First-principles data

Al4 Mn8 Ta1 Ti3 (Pm-3m, no. 221) by SevenNet-0 (machine-learned potential) -> bulk modulus B0 196 GPa
InGa3As4 (Pm-3m) by GFN1-xTB (tight binding) -> bulk modulus B0 82 GPa
Al1 Cu2 N2 Sc1 Sr2 (Imma, no. 74) by DFT-PBEsol -> bulk modulus B0 71 GPa
ordered WS1.5Te0.5 (C2/m, no. 12) by rVV10 -> bulk modulus B0 53 GPa
Mo1 N2 Zr1 (P31m, no. 157) by PET-OMat-S+D3(BJ) (machine-learned potential) -> bulk modulus B0 275 GPa
Hf2 Mg3 N6 Ti1 (C2/m, no. 12) by MACE-MPA-0 (machine-learned potential) -> bulk modulus B0 181 GPa
Cl6 Cs1 Mn1 V1 (P312, no. 149) by MACE-MPA-0 (machine-learned potential) -> bulk modulus B0 17 GPa
Ag1 Cu1 In2 Te4 (I-42m, no. 121) by DFT-PBEsol -> bulk modulus B0 48 GPa
C1 Te1 Y3 (Cmcm, no. 63) by DFT-PBEsol -> bulk modulus B0 80 GPa
Co4 Ge1 Ni2 Ru2 Si3 (Pm, no. 6) by PET-OMat-S (machine-learned potential) -> bulk modulus B0 205 GPa
Ge1 Pb3 Si3 Sn1 (Cm, no. 8) by PET-OMAD-S (machine-learned potential) -> bulk modulus B0 46 GPa
β-PtAl by DFT-r2SCAN (remark: doubtful) -> bulk modulus B0 205 GPa